First-principles data

With r²SCAN+rVV10, we obtain for hexagonal Lu(0001) deposited on hexagonal WS₂(0001) a closest atomic contact across the interface of 2.65 angstrom and a potential step due to the interface dipole of -1.21 eV.
With r²SCAN with hybrid band edges, we obtain for amorphous CaZrO3 on GaN (remark: a learned potential made the glass) a ΔE_v (barrier for holes) of 1.03 eV.
Calculations on cubic Ca(111) deposited on cubic Ge(111) with r²SCAN+rVV10 (remark: this method failed a lab check: work of separation) yield a work of separation per unit area of 2.73 J/m².
With r²SCAN+rVV10, we obtain for orthorhombic Cu₂SnTe₃(101) deposited on trigonal Ge₂Sb₂Te₅(0001) (remark: this method failed a lab check: work of separation) a work of separation per unit area of 0.412 J/m².
With r²SCAN+rVV10, we obtain for a bilayer of Sr₃Fe₂O₅Br₂ (remark: this method failed a lab check: normal stiffness) an out-of-plane interlayer stiffness of 35.9 GPa/nm.
With r²SCAN+rVV10 with HSE06 band edges, we obtain for I41/amd HfSiO4(110) on Pm-3m BaSnO3(100) a valence band step from BaSnO₃ to HfSiO₄ of -1.04 eV and a conduction band step from BaSnO₃ to HfSiO₄ of 3.67 eV.
With a dielectric-dependent hybrid+SOC, we obtain for Ba0.5Sr0.5TiO3/Na0.5Ag0.5TaO3 on K0.5Ag0.5TaO3(001) (remark: this method failed a lab check: barrier for electrons) a conduction band step from Ba₀.₅Sr₀.₅TiO₃ to Na₀.₅Ag₀.₅TaO₃ of 0.345 eV.
With r²SCAN+rVV10, we obtain for cubic Cu(100) deposited on cubic Gd₂Sn₂O₇(110) a closest atomic contact across the interface of 1.94 angstrom and a potential step due to the interface dipole of 0.585 eV.
Calculations on a bilayer with PtSSe on top of SnSb₂Te₄ with r²SCAN+rVV10 with HSE06 band edges yield a conduction band step from SnSb₂Te₄ to PtSSe of 0.646 eV.
With r²SCAN+rVV10, we obtain for hexagonal V₂AlC(0001) deposited on hexagonal Ti₂AlN(0001) a work of separation per unit area of 5.60 J/m², a closest atomic contact across the interface of 2.88 angstrom and a ΔΦ (V₂AlC relative to Ti₂AlN) of -0.0819 eV.
Calculations on orthorhombic Ni₂Si(001) deposited on cubic ZrCoBi(110) with r²SCAN+rVV10 (remark: this method failed a lab check: work of separation) yield a work of separation per unit area of 3.03 J/m².
Calculations on Ge3Te2Se (P-3m1) with an estimate of the branch point (r²SCAN+rVV10) yield a branch-point energy relative to the valence band maximum of -0.63 eV.
Calculations on rhombohedral Ba₃As₂O₈(011̄2) deposited on cubic GaAs(110) with r²SCAN+rVV10 yield a work of separation per unit area of 0.835 J/m², a closest atomic contact across the interface of 2.04 angstrom and a potential step due to the interface dipole of -2.15 eV.
Calculations on Cd(0001) deposited on calcite-structured MgCO₃(101̄4) with r²SCAN+rVV10 (remark: this method failed a lab check: a work of adhesion's change between two substrates) yield an interface separation energy of 0.340 J/m², a work of adhesion (capped at twice the metal surface energy) of 0.341 J/m² and a wetting angle of 105 degrees.
Calculations on Ag₂InGaSe₄ (I4̄) with DFT (r2SCAN) yield a calculated density of 5.62 g cm⁻³, a decomposition energy (negative if stable) of 1 meV atom⁻¹ and an atomisation energy per atom of 3.17 eV per atom.
With r²SCAN+rVV10, we obtain for orthorhombic LaYO₃(100) deposited on orthorhombic Sr₃P₄(100) a closest atomic contact across the interface of 2.44 angstrom and a potential step due to the interface dipole of -1.44 eV.
With r²SCAN+rVV10 with HSE06 band edges, we obtain for a bilayer with WS₂ on top of BiITe a conduction band step from BiITe to WS₂ of 0.816 eV.
With r²SCAN+rVV10, we obtain for cubic Si(100) deposited on rhombohedral CuRhO₂(011̄2) a work of separation per unit area of 2.48 J/m², a closest atomic contact across the interface of 1.71 angstrom and a potential step due to the interface dipole of 0.0405 eV.
With r²SCAN+rVV10, we obtain for Fm-3m HfN(100) on F-43m HoNiSb(100) a closest atomic contact across the interface of 1.91 angstrom and a potential step due to the interface dipole of -1.26 eV.
With r²SCAN with hybrid band edges, we obtain for the interface between Nb₀.₆Si₀.₄O₂.₃ and 4H-SiC (remark: a learned potential made the glass; this method failed a lab check: barrier for electrons) a ΔE_c (Nb₀.₆Si₀.₄O₂.₃ relative to 4H-SiC) of 0.343 eV.
With a dielectric-dependent hybrid+SOC, we obtain for CaₓPb₁₋ₓHfO₃ (x = 0.5)/KNbO₃, coherently strained to (001)-oriented KNbO₃ a valence band step from KNbO₃ to Ca₀.₅Pb₀.₅HfO₃ of 0.957 eV, a computed band gap of Ca₀.₅Pb₀.₅HfO₃ of 4.34 eV and a computed band gap of KNbO₃ of 2.89 eV.
With r²SCAN+rVV10, we obtain for hexagonal C(0001) deposited on rhombohedral PtCoO₂(0001), fit 2 a work of separation per unit area of 1.50 J/m², a closest atomic contact across the interface of 2.15 angstrom and a ΔΦ (C relative to PtCoO₂) of -0.887 eV.
Calculations on I-42d CuPN2(101) on F-43m SiC(110) with r²SCAN+rVV10 yield a work of separation per unit area of 2.86 J/m², a closest atomic contact across the interface of 1.73 angstrom and a potential step due to the interface dipole of -0.510 eV.
Calculations on a bilayer with MoO₃ on top of PbI₂ with r²SCAN+rVV10 with HSE06 band edges (remark: unreliable, as it has next to no gap; this method failed a lab check: barrier for holes) yield a valence band step from MoO₃ to PbI₂ of 2.36 eV.
With r²SCAN+rVV10, we obtain for tetragonal CdZnTe₂(001) [zincblende (100)] deposited on cubic LiBr(100) a work of separation per unit area of 0.212 J/m², a closest atomic contact across the interface of 2.98 angstrom and a potential step due to the interface dipole of 0.279 eV.
Calculations on cubic BaO(100) deposited on orthorhombic BaCl₂(001) with r²SCAN+rVV10 yield a work of separation per unit area of 0.557 J/m², a closest atomic contact across the interface of 2.61 angstrom and a potential step due to the interface dipole of -1.09 eV.
With r²SCAN+rVV10, we obtain for P63/mmc Ta2AlC(0001) on I4/mmm SrGa4(101) a work of separation per unit area of 3.49 J/m², a closest atomic contact across the interface of 2.68 angstrom and a ΔΦ (Ta₂AlC relative to SrGa₄) of 0.557 eV.
With r²SCAN+rVV10, we obtain for 2L-CdI₂ (SG 166) a separation energy per unit area of 0.194 J/m², an interfacial shear stiffness of 8.60 GPa/nm and a vertical separation Δz from the lower layer's top atom to the upper layer's bottom atom of 3.47 angstrom.
With r²SCAN+rVV10, we obtain for hexagonal Hf₂S(0001) deposited on cubic Au(111) a work of separation per unit area of 3.90 J/m², a closest atomic contact across the interface of 2.69 angstrom and a ΔΦ (Hf₂S relative to Au) of -0.652 eV.
Calculations on Sr₂Cu₃O₅ (Cmmm) with r²SCAN+rVV10 (remark: the crystal is unstable) yield a −ΔE for reaction with Mg(s) of 4.51 eV per Mg atom.
With r²SCAN+rVV10, we obtain for orthorhombic ZrGe₂(010) deposited on hexagonal NdGa₂(101̄2) a closest atomic contact across the interface of 2.61 angstrom.
With DFT (r2SCAN), we obtain for Ca₂Pt₃O₈ (R3̄m) a clamped-ion permittivity ε_∞ computed with the r2SCAN functional of 5.20.